DFT results

Within HSE06+D3, ordered InBr2I0.5Cl0.5 [Cm, monoclinic] is found to have an average distance from the In site to its 6 nearest neighbors of 2.702 Å.